Computed values

hexagonal gallium(III) nitride, Mn–Mg complex (Mn_Ga–Mg_Ga), charge -1, spin 2, about Cs symmetry, nucleus: Ga with 4 N at 1.93 to 1.95 Å, 3.18 Å from the atom with the most spin, mean of 2 alike | r2SCAN on HSE06 geometries | ⁶⁹Ga quadrupole coupling constant: -3.93 MHz | N↑ − N↓ in the atom's Voronoi cell: 0.011 electrons
β-gallia (C2/m, No. 12), In–Ca complex (In_Ga–Ca_Ga), charge +1, spin 1, on the Ga site with 6 O at a mean 2.00 Å and the Ga site with 6 O at a mean 2.00 Å, about C1 symmetry, nucleus: Ga with 4 O at 1.80 to 1.91 Å, 1.91 Å from the atom with the most spin | hybrid DFT (HSE06) | ⁶⁹Ga quadrupole coupling constant: 35.4 MHz | nuclear quadrupole coupling asymmetry η: 0.32 | N↑ − N↓ in the atom's Voronoi cell: -0.005 electrons | net s-electron spin within the atom's projector augmented-wave sphere: -0.004 electrons | PAW-sphere p spin population of the atom: -0.009 electrons | d-orbital spin population in the atom's PAW sphere: 0.005 electrons